monoclinic Pd6Ni2Ti (space group C2/m) by DFT-r2SCAN -> free-carrier plasma frequency 3.44 eV, √⟨v_F²⟩ 2.77 ×10⁵ m/s, ρ0λ product 14.1 ×10⁻¹⁶ Ω m², minimum plasma energy ħω_p 3.12 eV, ħω_p (max) 3.84 eV, figure of merit ρλ along the optimal transport axis 12.3 ×10⁻¹⁶ Ω m²
elpasolite ScAgCs2Br6 by r2SCAN+rVV10 -> effective mass of electrons 6.40 m₀
tetragonal Fe3Gd2Si5 (space group P4/mnc) by DFT-r2SCAN -> electronic DOS at the Fermi energy 0.24 per eV per atom
monoclinic AuNiY (space group C2/m) by DFT-r2SCAN -> maximum ρλ over the transport axes 25.1 ×10⁻¹⁶ Ω m²
tetragonal AuPdTa3 (space group I4mm) by DFT-r2SCAN -> elastic constant C11 273 GPa, elastic constant C12 201 GPa, elastic constant C13 167 GPa, elastic constant C33 293 GPa, elastic constant C44 98.6 GPa, elastic constant C66 117 GPa
cubic ScMgCu3Se4 (space group P-43m) by r2SCAN shifted to the HSE06 gap -> direct absorption coefficient at 589 nm 0.00 per μm, theoretical maximum power conversion efficiency of a 0.5 μm thick solar cell from direct absorption 13.5 %
Na2RhF6 (space group P42/mnm) by DFT-r2SCAN -> number of electrons in occupied 4d states per Rh atom 6.6, Rh 4d-band center vs. VBM (occupied states) -3.27 eV, number of electrons in occupied 2p states per F atom 5.6, F 2p-band center vs. VBM (occupied states) -3.58 eV
monoclinic CrAlLa2O6 (space group C2/m) by r2SCAN+U shifted to the HSE06 gap -> refractive index nearly perpendicular to (100) at a wavelength of 589 nm 2.12, RI at 589 nm (vibration direction 9° from b) 2.12, refractive index (589 nm, 4° from c) 2.15
orthorhombic RuMn3N (space group Pmmm), Ru-99 Moessbauer spectrometry by DFT-r2SCAN -> chemical isomer shift of Ru relative to ruthenium metal -0.10 mm/s, Ru Mössbauer quadrupole coupling constant e²qQ 0.30 mm/s, EFG Vzz (Ru) 3.89 ×10²¹ V/m², quadrupole asymmetry parameter for ruthenium 0.77
monoclinic magnesium orthotitanate (space group C2) by r2SCAN + SOC -> VB spin splitting 12 meV, spin splitting of the conduction band 0.00 meV
orthorhombic ZnPtNb (space group Immm) by DFT-r2SCAN -> K0 202 GPa
Ag2S2O7 (space group P-1) by DFT-r2SCAN -> mean Bader charge on silver atoms 0.81 e, mean Bader charge on sulfur atoms 3.97 e, mean Bader charge on oxygen atoms -1.36 e